{"formula": "IrPt12Rh2", "sg": "I4/m", "xc": "TPSS", "density of electronic states g(E) within roughly 0.4 eV on either side of the Fermi level [states/eV per atom]": 1.536}
{"formula": "HgPbSe6Sn4", "sg": "P2/m", "xc": "HSE06", "density of electronic states g(E) within roughly 0.4 eV on either side of the Fermi level [states/eV per atom]": 0.142}
{"formula": "SSe7Ti2W2", "sg": "P3m1", "xc": "vdW-DF2", "density of electronic states g(E) within roughly 0.4 eV on either side of the Fermi level [states/eV per atom]": 0.309}
{"formula": "NbS2", "sg": "P-6m2", "case": "applied [11-20]–[1-100] shear of +1.5%", "xc": "rev-vdW-DF2", "density of electronic states g(E) within roughly 0.4 eV on either side of the Fermi level [states/eV per atom]": 0.709, "E_strain [meV atom⁻¹]": 0.775, "shear stress component [GPa]": 0.873}